Simulation summary

Formula & Symmetry & Functional & Remark & Result \\
\hline
Ni4AuSn5 & P4/mmm & BEEF-vdW & doubtful & mean density of states in a window of roughly ±0.2 eV centred on EF 0.569 states/eV per atom \\
alpha-ThSi2-type LaSi₂ & - & r2SCAN-L & - & mean density of states in a window of roughly ±0.2 eV centred on EF 0.469 states/eV per atom \\
Ge₂SnO₄ & C2/m & OFR2 & - & calculated direct gap Eg,dir 2.405 eV \\
Ti₄RuAu & P4/mmm & rMS-RPBEl & - & atomic volume 16.2 Å³ per atom \\
TaMoS₂Te₂ & R3m & r2SCAN+D3(BJ) & - & ΔEf -0.69 eV atom⁻¹ \\
Rh2Au & P-3m1 & LDA & - & atomic volume 14.5 Å³ per atom \\
Ta₇Ag₆ & R3̄m & MACE-MPA-0 (machine-learned potential) & - & ΔEf 0.43 eV atom⁻¹ \\
Mo₃SSe₅ & Cm & r2SCAN+D3(BJ) & - & atomic volume 20.1 Å³ per atom \\
LaSiTe₃ & P3̄1m & rev-vdW-DF2 & - & ΔEf -0.75 eV atom⁻¹ \\
Ca₂MnS₃ & P3̄m1 & MACE-MPA-0 (machine-learned potential) & not the ground state & ΔEf -1.60 eV atom⁻¹ \\
HfW₂Se₈ & P3̄m1 & r2SCAN+D3(BJ) & - & hole effective mass (harmonic mean over directions) 0.561 m_e \\
Ba₂PtNi₃ & R3̄m & GGA-PBEsol & - & elastic stiffness constant C33 144.3 GPa; elastic stiffness constant C44 29.88 GPa; νH 0.354; polycrystalline longitudinal elastic wave velocity vl 3.684 km/s; vt (polycrystal) 1.751 km/s; Debye characteristic temperature from elastic data 223.8 K \\